Ga1 In3 Sb4 (I$\bar{4}$2m), neutral Ga vacancy, 40-atom cell, μ$_i$ = μ$_i$(pure element) by DFT-LDA (remark: doubtful) => E$_f$ 1.95 eV
Co1 Cu2 Pt3 (Pmm2), neutral Co vacancy, 36-atom cell, μ$_i$ = μ$_i$(pure element) by PET-OMat-S (machine-learned potential) => E$_f$ 0.93 eV
B2 Mn2 Y1 (I4/mmm), neutral Mn vacancy, 25-atom cell, μ$_i$ = μ$_i$(pure element) by r²SCAN+rVV10 => E$_f$ 2.86 eV
Si4 Ta1 W1 (C2/m), neutral Si vacancy (next to 5 Si, 2 Ta and 3 W), 36-atom cell, μ$_i$ = μ$_i$(pure element) by PET-OMat-S (machine-learned potential) => E$_f$ 2.50 eV
Mo4 W3 (I4/mmm), neutral W vacancy (next to 8 Mo), 35-site supercell, μ_W at the W-rich limit by hybrid DFT (HSE06) (remark: doubtful: it includes the strain energy of another functional's geometry) => E$_f$ 3.85 eV
Al1 Sr3 Zn3 (P$\bar{1}$), neutral Zn vacancy (next to 2 Zn), 28-atom cell, μ$_i$ = μ$_i$(pure element) by r²SCAN+D4 => E$_f$ 0.70 eV
InGaN2 (Amm2), neutral Ga vacancy (site 2 of 2), 32-atom cell, from the pure elements by hybrid DFT (HSE06) => E$_f$ 7.51 eV
Cs2 S3 Te1 Y2 (P3m1), neutral S vacancy (site 1 of 3), 32-atom cell, μ$_i$ = μ$_i$(pure element) by MACE-MPA-0 (machine-learned potential) => E$_f$ 4.29 eV
Co5 Fe1 Ge3 (P6$_3$/mcm), neutral Fe on the Co site (14-fold site), 36-atom cell, μ$_i$ = μ$_i$(pure element) by DFT (PBEsol) (remark: doubtful: the cells may differ in a second way, such as a distortion that only some of them made, so their differences needn't come from the stated change) => E$_f$ 0.04 eV
Ba2 C1 I2 N2 (C2/m), neutral I on the C site, 28-atom cell, μ$_i$ = μ$_i$(pure element) by DFT (PBEsol) => E$_f$ 5.16 eV
Li1 Pd1 Sc1 Sn1 (F$\bar{4}$3m), neutral Sc vacancy, 32-atom cell, μ$_i$ = μ$_i$(pure element) by MACE-MPA-0 (machine-learned potential) => E$_f$ 1.17 eV
Al1 Ba1 Pd1 Sr1 (R3m), neutral Al on the Pd site, 28-atom cell, μ$_i$ = μ$_i$(pure element) by r²SCAN+SOC (remark: doubtful: it includes the strain energy of another functional's geometry) => E$_f$ 1.04 eV